DFT results

At the r2SCAN level, the (11-20) surface of Y4Ag2InGa (R-3m) (12.8 Å film) shows a surface energy σ of 1.08 J/m².
According to PBEsol, Sr2Ir3PtGa4 (P-4m2) has a density of electronic states g(E) within roughly 0.4 eV on either side of the Fermi level of 0.375 states/eV per atom.
According to r2SCAN, the (1 1 1) face of L12 TaRh3 (Pm-3m, #221) (13.3 Å film) has a vacuum work function of 4.95 eV.
At the PET-OMat-S (machine-learned potential) level, the (0 0 1) face of orthorhombic BiMnO3 (8.1 Å film) shows a surface energy σ of 0.66 J/m².
At the r2SCAN level, the (0 1 0) face of monoclinic ordered Sr0.2Ca0.8O (C2/m, #12) (6.8 Å film) shows a calculated band gap of 2.60 eV.
At the r2SCAN level, the (1 1 0) face of tetragonal Ru4RhPt3 (P4mm, #99) (7.6 Å film) shows a density of electronic states g(E) within roughly 0.2 eV on either side of the Fermi level of 1.300 states/eV per atom.
At the LDA level, monoclinic ordered CoSi0.5Ge0.5 (Cm, #8) (remark: doubtful: it includes the strain energy of another functional's geometry) shows an enthalpy of formation of -0.46 eV/atom.
According to MS2, an antimony substitutional on tin (site 2 of 3) in monoclinic Mg4Pd2Sn5 (P2/m, #10) (1 in 15) (remark: doubtful) has a density of electronic states g(E) within roughly 0.4 eV on either side of the Fermi level of 0.403 states/eV per atom.
According to PBEsol, the (10-10) surface of Mg5Bi (R32) (6.4 Å film) has a surface energy σ of 0.62 J/m².
At the HSE06 level, a neutral missing tellurium atom (site 2 of 2) in triclinic Y6Sb2AsTe3 (P-1, #2) (36-atom cell) shows a density of electronic states g(E) within roughly 0.4 eV on either side of the Fermi level of 0.336 states/eV per atom.
According to DD-r²SCANH, an yttrium substitutional on zirconium in trigonal ZrRuI6 (P31m, #157) (1 in 6) has a calculated energy of the lowest unoccupied state relative to the highest occupied state of 1.345 eV, a net spin magnetization integrated over the cell of 1 μB and a maximum site-projected spin moment of 0.934 μB.
According to HSE06, a thin (010)-oriented layer of Sr5Si4 (about 7 Å thick, with La for the outermost Sr) has a vacuum work function of 3.31 eV.
At the r2SCAN level, a zirconium substitutional on hafnium (6-fold site) in tetragonal Hf5Si4 (P41212, #92) (1 in 20) shows a substitution energy of -0.10 eV.
At the PET-OMat-S (machine-learned potential) level, the (1 1 0) face of orthorhombic TiIn (Pmma, #51) (10.2 Å film) shows a surface energy σ of 1.16 J/m².
According to HSE06, a neutral missing phosphorus atom in tetragonal LaCo2BP (I4mm, #107) (25-atom cell) has a density of electronic states g(E) within roughly 0.4 eV on either side of the Fermi level of 0.372 states/eV per atom.
At the LDA level, orthorhombic TiIr2 (Cmmm, #65) shows a density of electronic states g(E) within roughly 0.2 eV on either side of the Fermi level of 0.610 states/eV per atom.